{"formula": "Ga2MnWO8", "sg": "Cmmm", "xc": "GGA-PBEsol", "mean electron effective mass [electron masses]": 0.52}
{"formula": "orthorhombic MgZnIn4Si2N8", "sg": "Amm2, orthorhombic", "xc": "LDA", "mean electron effective mass [electron masses]": 0.18}
{"formula": "rhombohedral InGaAl3Sb5", "sg": "R3m, rhombohedral", "xc": "HISS", "mean electron effective mass [electron masses]": 0.10}
{"formula": "triclinic BiSe2Cl4", "sg": "P-1, triclinic", "xc": "r2SCAN+D3(BJ)", "remark": "doubtful", "mean electron effective mass [electron masses]": 3.23}
{"formula": "triclinic MoW3Os2Te8", "sg": "P1, triclinic", "xc": "mBEEF", "mean electron effective mass [electron masses]": 0.73}
{"formula": "monoclinic Zn2SeTe", "sg": "Cm, monoclinic", "xc": "r2SCAN+D4", "mean electron effective mass [electron masses]": 0.11}
{"formula": "monoclinic BiSeI", "sg": "P21/m, monoclinic", "case": "sheet, 2 layers", "xc": "HSE06+D3", "mean electron effective mass [electron masses]": 0.22}
{"formula": "tetragonal Fr2AsOF5", "sg": "I4mm, tetragonal", "xc": "LDA", "mean electron effective mass [electron masses]": 0.59}
{"formula": "monoclinic Sn2PtSe2S4", "sg": "Cm, monoclinic", "xc": "r2SCAN+D3(BJ)", "mean electron effective mass [electron masses]": 0.41}
{"formula": "triclinic Na2Te2AsPO10", "sg": "P1, triclinic", "xc": "PBEsol+D3(BJ)", "mean electron effective mass [electron masses]": 1.48}
{"formula": "orthorhombic GaAlAsSb", "sg": "Pmc21, orthorhombic", "xc": "BEEF-vdW", "remark": "doubtful: the gap is so narrow that the bands may be inverted", "mean electron effective mass [electron masses]": 0.05}
{"formula": "cubic CaMg3F8", "sg": "Pm-3m, cubic", "xc": "HLE16", "mean electron effective mass [electron masses]": 0.63}
{"formula": "CaMgS2", "sg": "Cmcm", "xc": "rSCAN", "mean electron effective mass [electron masses]": 0.57}
{"formula": "trigonal AlGaSi2O6", "sg": "P31m, trigonal", "xc": "HSE", "mean electron effective mass [electron masses]": 1.09}
{"formula": "trigonal MgCd3STe3", "sg": "P3m1, trigonal", "xc": "r²SCAN", "mean electron effective mass [electron masses]": 0.14}
{"formula": "YInI6", "sg": "C2", "xc": "r2SCAN+D3(BJ)", "mean electron effective mass [electron masses]": 1.26}
{"formula": "orthorhombic Bi3Sb5O4S8", "sg": "Imm2, orthorhombic", "xc": "EV93", "remark": "doubtful: the gap is so narrow that the bands may be inverted", "mean electron effective mass [electron masses]": 0.22}
{"formula": "tetragonal LuBiO4", "sg": "I41/a, tetragonal", "xc": "MVS", "mean electron effective mass [electron masses]": 0.32}
{"formula": "Rb2NiBr5", "sg": "I4mm", "xc": "r²SCAN", "mean electron effective mass [electron masses]": 2.10}
{"formula": "Mg6NiO8", "sg": "Fm-3m", "xc": "SCAN", "mean electron effective mass [electron masses]": 0.99}
{"formula": "Rb2NaMnH6", "sg": "P-3m1", "xc": "r²SCAN", "mean electron effective mass [electron masses]": 1.29}
{"formula": "monoclinic Sb6S4Se2Te3", "sg": "Cm, monoclinic", "case": "sheet, 1 layer", "xc": "HLE17", "mean electron effective mass [electron masses]": 0.18}
{"formula": "orthorhombic RbBaBr3", "sg": "Pmmn, orthorhombic", "xc": "PBEsol+D3(BJ)", "mean electron effective mass [electron masses]": 0.38}
{"formula": "tetragonal BeZnCuGaS4", "sg": "I-4, tetragonal", "xc": "HSE12s", "mean electron effective mass [electron masses]": 0.25}
{"formula": "monoclinic Na3AgAu2C6", "sg": "C2/m, monoclinic", "xc": "r²SCAN", "mean electron effective mass [electron masses]": 0.30}
{"formula": "monoclinic AlGa3Te10", "sg": "Cm, monoclinic", "xc": "rev-vdW-DF2", "remark": "doubtful", "mean electron effective mass [electron masses]": 0.32}
{"formula": "H4NI", "sg": "P4/nmm", "case": "sheet, 1 layer", "xc": "rVV10", "mean electron effective mass [electron masses]": 0.52}
{"formula": "monoclinic AlGaNb2O8", "sg": "Cm, monoclinic", "xc": "r²SCAN", "remark": "doubtful", "mean electron effective mass [electron masses]": 1.47}
{"formula": "trigonal AlAsSiS", "sg": "P3m1, trigonal", "xc": "HSEsol", "mean electron effective mass [electron masses]": 0.54}
{"formula": "orthorhombic Zr2TiSnO8", "sg": "C222, orthorhombic", "xc": "GGA-PBEsol", "mean electron effective mass [electron masses]": 3.14}
{"formula": "NaHClBr", "sg": "Cm", "xc": "LDA", "mean electron effective mass [electron masses]": 0.39}
{"formula": "monoclinic Cu3ScIn2O6", "sg": "C2/m, monoclinic", "xc": "optPBE-vdW", "mean electron effective mass [electron masses]": 0.60}